{"formula": "NH3 attack on a Si(OH)3-OSi(OH)3 cluster representing SiO2 with Si–O bond rupture in aqueous medium", "case": "with 3 extra explicit water molecules and 1 M etchant, via an associative route", "xc": "B3LYP-D4/C-PCM", "remark": "this method missed its lab check", "ΔG(lower → upper point) at T = 25 °C using the barrier-determining pair from ωB97M-V [kJ/mol]": 82.0}
{"formula": "gas-phase dissociation ZrF4(NMe3)⁻ → ZrF3(NMe3) + F⁻", "xc": "ωB97M-V//ωB97X-D3(BJ)", "remark": "not checked against measurements; the ion is at best metastable; a dipole-bound anion wouldn't show in this basis", "dissociation energy (T = 0 K) [eV]": 3.30}
{"formula": "amorphous In-Ga-Zn-O (In:Ga:Zn = 3:1:1)", "case": "O atom (bonded to 2 In and 2 Ga; 2.57 Å from the defect) at an O vacancy (charge +2; the missing O was bonded to 4 In; nearest metals In at 2.4 Å, Ga at 2.4 Å, In at 2.6 Å, In at 2.7 Å and In at 2.7 Å)", "xc": "HSE06 on r2SCAN geometries", "remark": "such values missed their lab check; a learned potential made the glass; the structure isn't a minimum in HSE06", "¹⁷O C_Q [MHz]": 2.73}
{"formula": "180° domain wall on (010) in polar orthorhombic (Pca21) Hf0.625Zr0.375O2", "case": "tetragonal distortion pattern preserved across the wall, polar layers aligned, single random configuration of 216 sites", "xc": "r2SCAN+rVV10", "a-axis lattice parameter (single domain) [angstrom]": 5.246, "lattice constant b (of a single domain) [Å]": 5.034, "c (single domain) [angstrom]": 5.058}